DFT results

| Crystal | Space group | Theory | Result |
|---|---|---|---|
| As1 Br1 Hg1 | No. 11 | r²SCAN+rVV10 | mean Bader atomic volume of mercury 26.1 Å³; mean Bader atomic volume of arsenic 29.4 Å³; mean Bader atomic volume of bromine 33.0 Å³ |
| K4 O12 Zr5 | No. 164 | DFT (r2SCAN) | ΔE(VB1–VB2) 0.12 eV |
| Cu2 Hf3 Zn9 | No. 71 | DFT (r2SCAN) | imaginary dielectric function ε_2 (interband only) at 3 eV 11; imaginary dielectric function ε_2 (interband only) at 5 eV 11 |
| B1 S1 | No. 160 | r²SCAN+rVV10 | Bader partial charge averaged over B sites 1.12 e; Bader partial charge averaged over S sites -1.12 e |
| Y2Ru2In3 | C2/m | DFT (r2SCAN) | mean Bader atomic volume of yttrium 16.4 Å³; mean Bader atomic volume of ruthenium 24.6 Å³; mean Bader atomic volume of indium 22.9 Å³ |
| Ag1 Ga1 La2 S5 | No. 36 | hybrid DFT (HSE06) | theoretical min. direct gap 2.19 eV; theoretical band gap with SOC 2.12 eV |
| Al5 Ir1 Pd1 Sr1 | No. 44 | DFT (r2SCAN) | V_zz(Sr) 7.24 ×10²¹ V/m²; (V_xx − V_yy)/V_zz at the Sr site 0.18; magnitude of C_Q(Sr) 53.4 MHz; highest-frequency Sr NQR line 8.88 MHz; V_zz(Pd) 1.34 ×10²¹ V/m²; (V_xx − V_yy)/V_zz at the Pd site 0.19 |
| Au2 In3 Pd3 | No. 193 | DFT (r2SCAN) | plasma energy 5.10 eV; √⟨v_F²⟩ 7.08 ×10⁵ m/s; ρλ 14.3 ×10⁻¹⁶ Ω m²; smallest intraband plasma frequency 4.97 eV; highest plasma frequency ω_p in any direction 5.34 eV; ρ × λ (best axis) 12.9 ×10⁻¹⁶ Ω m² |